Calculated properties

formula; space group; functional; bulk modulus B [GPa]
Rh2NiIn4; I4/mmm; SevenNet-0 (machine-learned potential); 113
trigonal HfMgSc; No. 156; PET-MAD-S 1.6 (machine-learned potential); 55
monoclinic As2Ga2In2PSb; No. 6; PET-OMat-S (machine-learned potential); 52
rhombohedral Al3GaN8Sc4; No. 160; PET-MAD-S 1.6 (machine-learned potential); 231
Hf3Ru2Pd; P4/mmm; SevenNet-l3i5 (machine-learned potential); 172
rhombohedral AsF6Na; No. 148; PBEsol; 9
cubic CdInLaY; No. 216; rev-vdW-DF2; 55
monoclinic Ga2La2Se3Te; No. 6; PET-OMat-S (machine-learned potential); 54
orthorhombic N2OTi2; No. 36; PET-OMAD-S (machine-learned potential); 101
trigonal In5S4Tl3; No. 156; PBEsol; 29
tetragonal O2SbY2; No. 139; LDA; 87
Hf2TaSe3Te3; P3m1; rVV10; 33
Lu3C2; P-3m1; PBEsol; 62
V8Pd; I4/mmm; MACE-MPA-0 (machine-learned potential); 187
MgZr2N; R3m; PBEsol; 99
Sc2Cd2C; R-3m; PBEsol; 74
monoclinic O8Pb3Sn; No. 6; SevenNet-0 (machine-learned potential); 80
hexagonal AsBa2SnZn2; No. 187; PBEsol; 42
tetragonal AlPd2Rh; No. 123; PBEsol; 208
tetragonal Ge3RhSr; No. 107; PBEsol; 91
cubic CSiZr3; No. 221; MACE-MPA-0 (machine-learned potential); 135
cubic RuV7; No. 229; MACE-MPA-0 (machine-learned potential); 207
rhombohedral CsSbZn; No. 160; PET-OMat-S (machine-learned potential); 19
cubic Ga2Pd; No. 225; PBEsol; 109